Calculated properties

- BaCaSn2O6 in P4/mmm: MACE-MPA-0 (machine-learned potential) bulk modulus 142 GPa
- ZrCu4Al8 in I4/mmm: rVV10 volume 14.9 Å³ per atom
- Cu₅GaZn₂ in #139, +1.2% uniaxial strain along [110]: MACE-MPA-0 (machine-learned potential) energy relative to the unstrained cell 0.396 meV/atom, uniaxial stress, positive in tension 0.783 GPa
- indium antimonide in #63, +2% biaxial strain in the (100) plane, other dimensions held: r2SCAN density of states within about 0.4 eV of the Fermi level 0.391 states/eV per atom, energy relative to the unstrained cell 6.550 meV/atom, mean in-plane stress, positive in tension 1.754 GPa
- β-Cl₃NY₂, +2.4% uniaxial strain along [010]: r2SCAN mean electron effective mass 1.41 electron masses
- Cr₂N₄NbW in #156, -0.8% biaxial strain in the (0001) plane: PBEsol density of states within about 0.2 eV of the Fermi level 0.438 states/eV per atom, energy relative to the unstrained cell 2.527 meV/atom, mean in-plane stress, positive in tension -4.367 GPa
- O₆S₂SeYb₆ in #162: MACE-MPA-0 (machine-learned potential) (remark: doubtful: it relaxed to a cell whose proportions differ from the given one's by over 8%) volume 18.4 Å³ per atom
- Mn2Cl2BrI in R3m, +0.5% uniaxial strain along [0001]: r2SCAN+rVV10 mean transverse strain -0.060 %